{"compound": "Li2CrO4", "space_group": "Cmcm, orthorhombic", "system": "neutral vacant lithium site (VLi) (6-fold site), 28-atom supercell", "method": "GGA-PBEsol", "remark": "doubtful: the moment doesn't fit the electron count, so bands are partly filled on this k-mesh", "net spin moment of the cell [μB]": 0.775, "largest spin moment on one atom [μB]": 0.105}